{"formula": "Ti3ZnC2", "sg": "P63/mmc", "xc": "r2SCAN", "formation energy [eV per atom]": -0.8}
{"formula": "MnCo5Ga2 intermetallic", "sg": "P4/mmm", "xc": "r2SCAN", "formation energy [eV per atom]": -0.2}
{"formula": "Cu6Sn5", "sg": "C2/c", "case": "(510) surface", "xc": "r2SCAN", "surface energy [J/m²]": 0.9}
{"formula": "barium palladium hafnium oxide (BaPdHf7O16)", "sg": "P1", "xc": "r2SCAN0", "theoretical least direct gap [eV]": 4.26, "density [g/cm³]": 9.33, "energy above competing phases [meV/atom]": 112}
{"formula": "rubidium hafnium selenide (Rb4HfSe4)", "sg": "P42/nmc", "xc": "G0W0 with spin-orbit coupling", "theoretical band gap [eV]": 4.5}
{"formula": "Ti2ZnIn", "sg": "P4/mmm", "case": "(211) surface", "xc": "r2SCAN", "surface energy [J/m²]": 1.7}
{"formula": "calcium zirconium oxide (Ca2ZrO4)", "sg": "Pbam", "case": "interstitial Na (Na_i)", "xc": "the study of a defect (r2SCAN, against HSE06's band edges, with one trapped carrier's self-interaction removed)", "defect's formation energy in mid-gap, under the growth that favours it [eV]": 0.65, "interstitial's formation energy in mid-gap, from its element [eV]": 0.65}
{"formula": "Y2Co3Si", "sg": "R-3m", "xc": "r2SCAN", "volume [Å³ per atom]": 16}
{"formula": "gadolinium magnesium oxide (Gd3MgO)", "sg": "Pm-3m", "case": "(100) face", "xc": "r2SCAN+rVV10", "surface energy [J/m²]": 1.1}
{"formula": "chalcopyrite AgGaSe2", "xc": "r2SCAN", "electronic permittivity by r2SCAN": 7.76, "experiment": "electronic permittivity = 6.8 (298 K)"}
{"formula": "SrInBi2 intermetallic", "sg": "P4/mmm", "xc": "r2SCAN+rVV10", "formation energy [eV per atom]": -0.5}
{"formula": "magnesium mercury selenide (MgHgSe2)", "sg": "I-42d", "xc": "HSE06", "theoretical least direct gap [eV]": 1.69, "theoretical band gap with spin-orbit coupling [eV]": 1.58}
{"formula": "antifluorite Mg2Si", "xc": "HSE06", "theoretical least direct gap [eV]": 2.57, "experiment": "smallest direct gap = 2.17 eV"}
{"formula": "strontium calcium zirconium oxide (Sr2CaZr3O9)", "sg": "P4/mmm", "case": "(110) face, atoms: as cut, against: water", "xc": "HSE06, as a correction to r2SCAN+rVV10", "ionisation energy by HSE06 [eV]": 9.25, "electron affinity by HSE06 [eV]": 4.37}
{"formula": "B1 CdO", "xc": "r2SCAN", "density [g/cm³]": 8.18, "energy above competing phases [meV/atom]": -339, "cohesive energy [eV/atom]": 3.21, "experiment": "density = 8.15 g/cm³ (rock-salt), cohesive energy = 3.2 eV per atom (rocksalt)"}
{"formula": "LiSbSe2", "sg": "Pnma", "xc": "HSE06", "theoretical least direct gap [eV]": 2.00, "theoretical band gap with spin-orbit coupling [eV]": 1.79}